Cu₂Ge₂AsP₃ in C2, monoclinic
functional: r2SCAN
reflectance at 450 nm: 32 %
reflectance at 550 nm: 24 %
reflectance at 633 nm: 18 %
reflectance at 650 nm: 23 %

CeAu4Si2 in Cmmm
functional: r2SCAN
reflectance at 450 nm: 48 %
reflectance at 550 nm: 53 %
reflectance at 633 nm: 54 %
reflectance at 650 nm: 55 %